First-principles data

Compound  Space group  Case  Functional  Result  measured
Ru2CoNi  P2/m  -  WC  N(E) within ~0.2 eV of E_F 1.653 states/eV per atom; Fermi-surface average of v_F 2.300 10⁵ m/s; electron spin polarization in an energy window around E_F -18.22 %; largest on-site spin moment 1.691 μ_B  -
Pb2FeNbO6  P4/mmm, no. 123  +1.6% uniaxial deformation along [001]  LDA  N(E) within ~0.2 eV of E_F 0.313 states/eV per atom; electron spin polarization in an energy window around E_F -45.69 %; largest on-site spin moment 3.008 μ_B  unstrained PbFe0.5Nb0.5O3 (alloy, rhombohedral perovskite, R3): ordered moment 0.8 μB (polycrystal, for Fe, 77 K, neutron diffraction)